crystal & space group & system & theory & electronic density of states near the Fermi level (within about 0.2 eV) [states/eV per atom] \\
\hline
TiPt2Cu & P4/mmm & (110) facet, 9.1-Å-thick slab & HSE & 0.286 \\